Calculations on MgGeAs2 (space group I-42d, no. 122) with HSE12s yield a calculated band gap of 1.56 eV.

With HSE06 hybrid DFT, we obtain for Zr2PdNiCu2In2 (space group P-4m2, no. 115) a calculated band gap of 0.00 eV.

Calculations on AlIn2Sb3 (space group Imm2) (+2% uniaxial strain along [100], other dimensions held) with HSE06 hybrid DFT yield a calculated band gap of 0.00 eV.

Calculations on ordered In0.5Ga0.5Al4As2Bi3 (space group Pm, no. 6) (cell parameters taken from InGaAl8As4Sb6) with TPSS yield a calculated band gap of 0.00 eV.